Simulation summary

According to HISS, an O vacancy with added 2 F near the interface of SiO2 on Si(001) (model 3) (0.3 Å from interface 1 on the Si side) (remark: one site in one model; one charge is only metastable; includes a wider rearrangement of the stack; the same calculation in HSE06 missed its lab check) has a (+2/0) charge transition level above the Si VBM of -0.20 eV and a (+1/0) charge transition level above the Si VBM of -0.72 eV.